DFT results

* InGaO2 (indium gallium oxide) [R-3m]: DFT-r2SCAN cell parameter a 2.988 Å, cell parameter along the c axis 19.59 Å, calculated density 7.119 g cm⁻³, ⟨dNN⟩ 2.063 Å, shortest interatomic distance 1.999 Å
* Pb4Sn2Se5Te [P3m1], In substituting for Pb (site 1 of 4), 1 in 12: DFT-r2SCAN cell parameter a 4.360 Å, cell parameter along the c axis 21.42 Å, avg. dopant–NN distance (6 neighbors) 3.066 Å, relative variation of the volume per atom -1.510 %